DFT results

Formula, Space group, Functional, Result
orthorhombic YNiPb, Pnma, DFT-r2SCAN, "ε″ (interband, 0.5 eV) 32; ε″ (interband, 0.75 eV) 19; ε″ (interband, 1 eV) 20; ε″ (interband, 1.25 eV) 18; ε″ (interband, 1.5 eV) 19; ε″ (interband, 2 eV) 14"
triclinic C32H36N8O2Tl2, P-1, r²SCAN+SOC, valence-band spin splitting 0.00 meV; valence-band spin-splitting strength α_v 0.00 eV Å; spin splitting of the conduction band 0.00 meV; k-linear conduction-band spin-splitting coefficient 0.00 eV Å